{"formula": "clean Si(001)-(2×1) surface", "case": "band of the antisymmetric deformation of SnH3 bonded to Si (2 modes per cell) at the reacting site after the step SnH4(g) → SnH3* + H* (at the two atoms of one dimer (bare Si and bare Si)), 2.4 nm² supercell", "xc": "r²SCAN+rVV10", "remark": "not checked against measurements; this method's intensities are noisy on Si and Ge, and weak ones by twofold or more; the product may have lower forms", "IR intensity per cell with the field normal to the surface [km/mol]": 7.7}
{"formula": "amorphous SiO₂ with a surface OH density of 4.1 nm⁻²", "case": "band of the bend of OH bonded to Hf and Si (one mode per cell) at the reacting site after the step O-H* + HfCl4 → O-HfCl3* + HCl, 1.5 nm² supercell", "xc": "DFT-PBEsol", "remark": "not checked against measurements; one small patch, and a learned potential made the glass; the product may have lower forms", "IR intensity per cell with the field normal to the surface [km/mol]": 90}